Calculated properties

Calculations on the complex formed by the N self-interstitial and a Si-on-Ga substitution in wurtzite GaN [P63mc, #186] with HSE06 (remark: shallow levels aren't counted) yield a highest stable charge of 2 e and a lowest stable charge of 0 e. With r2SCAN, we obtain for the DyCr2Si2(001) surface [I4/mmm, #139] (a half-occupied layer of Dy termination above Si) a surface energy of 2.11 J/m². With r2SCAN, we obtain for Rh3Te4 [C2/m] a nearest neighbours (Rh–Te) of 2.61 Å. With r2SCAN, we obtain for the Ti4AlBi2(100) surface [I4/mcm, #140] (Ti termination above Bi) an outer atoms move out from slab middle (Ti) of -0.12 Å. Calculations on the Sb self-interstitial in hexagonal antiperovskite Ba3SbN [P63/mmc, #194] (Δμ at the growth limit of lowest defect ΔH_f) with r²SCAN+rVV10 with HSE06 band edges yield a formation energy with Fermi level in mid gap of 3.18 eV. Calculations on the MgCu2-type YFe2(110) surface (Fe termination above YFe) with r2SCAN yield a work function of 3.80 eV. With r²SCAN+rVV10 with HSE06 band edges, we obtain for interstitial H in BaMg2Sb2 [P-3m1, #164] (Δμ at the growth limit of lowest defect ΔH_f) a formation energy with Fermi level at valence band top (charge +1) of 1.14 eV and a formation energy with Fermi level at valence band top (charge -1) of 1.96 eV. Calculations on the complex formed by a N-on-P substitution and a Mg-on-Ga substitution in zinc blende GaP with HSE06 yield a net spin moment (charge -1) of 0 μB. With HSE06, we obtain for a La-on-Hg substitution in HgGa4Sb4Te [R3m, #160] a transition level above valence band (+1/0) of 0.57 eV and a transition level below conduction band (+1/0) of 0.00 eV. Calculations on Si on Ga's site in wolframite-type GaTaO4 [P2/c] with r²SCAN with HSE06 band edges yield a unpaired electrons (charge +1) of 0.00, a unpaired electrons (charge 0) of 1 and a unpaired electrons (charge -1) of 0.00. Calculations on the SrHf(AsO4)2(101) surface [C2/m, #12] (2 O termination above 2 O and As, from the bulk band edges) with HSE06 yield an ionization energy of 8.68 eV. With r²SCAN+rVV10 with HSE06 band edges, we obtain for Te on Se's site in Mg2TeSe [Cm] (site 2a at 0.93 0 0.29) a unpaired electrons (charge +1) of 1 and a unpaired electrons (charge 0) of 0.00.